Simulation summary

With ωB97M-V//ωB97X-D3(BJ), we obtain for the gas-phase fragmentation of precursor ion RuI<sub>2</sub>(CO)⁺ to product ion RuI<sub>2</sub>⁺ and neutral CO (remark: not checked against measurements; a ground state's spin is unsure) a 0 K dissociation energy of 1.75 eV.
Calculations on the gas-phase dissociative electron attachment e⁻ + AlMe(NH2)2 → Al(NH2)2⁻ + CH3 with ωB97M-V//ωB97X-D3(BJ) (remark: not checked against measurements) yield a minimum energy thermochemically required for the reaction at 0 K of 2.65 eV.
With LDA, we obtain for rutile-phase TiO<sub>2</sub> ((110) film strained 50% of the way to the lattice of RhO2, space group Cmm2) (remark: not checked against measurements; its symmetry isn't settled) a computed band-gap energy of 1.80 eV.
Calculations on the band of the Al-Cl stretch of Cl bonded to Al (one mode per cell) at the reacting site after the step AlCl3 → AlCl2* + Cl* on bare Ru(0001) (1.0 nm² cell) with PBEsol (remark: not checked against measurements; the product may have lower forms) yield an IR intensity per cell with the field normal to the surface of 57 km/mol.
With rev-vdW-DF2//r2SCAN+rVV10, we obtain for Cl2 adsorbed on Si(100)-(2×1), with one OH and one H on each dimer, and every OH on the same side of the row (coverage 0.85 per nm², intact) (remark: not checked against measurements; at best metastable, as a reacted form is lower in r2SCAN+rVV10) an adsorption energy E<sub>ads</sub> (negative = exothermic) of -0.39 eV.
Calculations on BuSH adsorbed on hydroxylated anatase TiO2(001), with 4.7 terminal OH per nm² (0.78 intact molecules per nm²) with r2SCAN+rVV10 (remark: the real surface's reconstruction is left out) yield a net QTAIM charge of the adsorbate of 0.08 e and a ΔE<sub>vac</sub> on adsorption of -0.10 eV.
With r2SCAN+rVV10, we obtain for a surface O atom (bonded to H and Zn, and to Sn of the adsorbate; donating an H bond to O; 0.5 Å above the adsorbate-free surface's top heavy atom) beside the adsorbed product of the step O-H* + Sn(NMe2)4 → O-Sn(NMe2)3* + HNMe2 on (0001) face of wurtzite-structure ZnO after hydroxylation, carrying 5.6 OH bridges per nm² (coverage 0.92 × 10¹⁴ cm⁻²) (remark: the slab has an unscreened polarization field; the product may have lower forms) a bond distance R(O–H) of 0.98 Å, a bond distance R(O–Zn) of 2.01 Å, a d(O–Sn_ads) of 2.05 Å and a H···O distance of the donated hydrogen bond of 1.78 Å.
With r2SCAN, we obtain for monoclinic HfO<sub>2</sub> of space group P21/c doped with La (12.5% of cation sites) and Ti (6.25% of cation sites), compensated by vacancies on 3.12% of O sites (zero stress, one Hf<sub>26</sub>La<sub>4</sub>Ti<sub>2</sub>O<sub>62</sub> special quasirandom structure (SQS)) (remark: not checked against measurements; the polar phase is strongly distorted) a relative energy with respect to the ferroelectric Pca2_1 phase of -12.8 meV per formula unit.